Computed values

| Formula | Case | Theory | Remark | Core-level Cl 2p3/2 binding-energy shift (relative to Cl bonded to Al in gaseous AlMeCl2) [eV] | Initial-state part of the Cl 2p3/2 shift (relative to Cl bonded to Al in gaseous AlMeCl2) [eV] | Final-state (screening) part of the Cl 2p3/2 shift (relative to Cl bonded to Al in gaseous AlMeCl2) [eV] |
|---|---|---|---|---|---|---|
| α-cristobalite SiO2(101) surface with 4.9 single silanol groups per nm² | Cl atom (bonded to Al; accepting an H bond from O; one of 2 alike) of intact adsorbed AlMeCl2, coverage = 0.61/nm2 | r2SCAN ΔSCF on r2SCAN+rVV10 geometries | not checked against measurements | -1.10 | -0.36 | -0.74 |